Calculated properties

r²SCAN+U predicts that Mg2Mn2Ta2O9 (P-3c1) has a swelling with the Mg, against the emptied crystal of 16.9 %, a mean voltage for removing all the Mg of 3.20 V, a mean binding energy of the Mg of 6.39 eV per atom, an energy above rivals with all the Mg removed of 199 meV per atom and an energy above rivals once emptied of Mg of 199 meV per atom.